Simulation summary

| Compound | System | Method | Remark | Log10 of the equilibrium fractional coverage by the intact molecule, ignoring reactions (250 °C) |
|---|---|---|---|---|
| a-SiO<sub>2</sub> (4.1 OH/nm²) | tetrakis(dimethylamido)hafnium adsorbed on a full inhibitor layer of trimethoxy(phenyl)silane (bound by SiPh(OMe)3 + H* → SiC8H11O2* + CH4O; 2.1 per nm²), less one molecule per cell,, 1.45 nm² surface unit cell, gas-phase pressure of 10 Pa | transition-state theory on ωB97M-V//r2SCAN+rVV10 | not checked against measurements; one patch of a glass that a learned potential made; the reference layer relaxed to a lower form; the slab has a lower form; with estimated vibrations | -5.4 |
| a-Al<sub>2</sub>O<sub>3</sub> (7.2 OH/nm²) | methanethiol adsorbed, 1.11 nm² surface unit cell, gas-phase pressure of 10 Pa | transition-state theory on r2SCAN+rVV10 | not checked against measurements; one patch of a glass that a learned potential made; the slab has a lower form | -5.6 |